Calculated properties

At the PBEsol level, the chromium silver oxide Cr3AgO8 [C2/m] shows a volume per atom of 13.1 Å³ per atom. At the LDA level, BaCuZn2 [Cmcm] (+1.5% uniaxial strain along [100], other dimensions held) shows an electronic density of states near the Fermi level (within about 0.2 eV) of 0.512 states/eV per atom. Experimentally, CaZrO3 (Pnma) has a bulk modulus of 154 GPa. At the PBEsol level, orthorhombic CaZrO3 [Pnma] shows a bulk modulus B of 161 GPa. At the r2SCAN level, the Li-Nb-Pt compound LiNbPt2 [P4/mmm] ((001) biaxial strain, ε∥ = +2%, ε⊥ = 0) (remark: doubtful) shows a ΔE vs. the undeformed cell of 12.28 meV per atom. According to PBEsol, the V-Fe-Ni compound VFe2Ni3 [P4/mmm] (+2.4% isotropic strain within the (001) plane) has a lattice constant a of 2.532 Å, a c-axis lattice parameter of 10.51 Å, a crystal density of 8.350 g cm⁻³, an avg. NN distance rNN of 2.493 Å, a minimum distance from Ni to its nearest neighbors of 2.482 Å and a distance from nickel to the furthest atom in its first coordination sphere of 2.541 Å. At the HSE06+D3 level, C10H6Se2 [P-1] (-1% biaxial strain in the (001) plane) shows a computed smallest direct gap of 3.188 eV. At the DD-r²SCANH level, ordered Cs0.5Rb0.5CaBi [P4mm] shows a computed smallest direct gap of 2.049 eV. According to HSE06, the potassium lithium hafnium sulfide K2Li2HfS4 [C2/m] has a computed smallest direct gap of 2.455 eV.